Compound	Symmetry	Theory	net magnetic moment μ [Bohr magnetons per atom]
Pb2RuTaO6	P4/mmm	rMS-RPBEl	0.1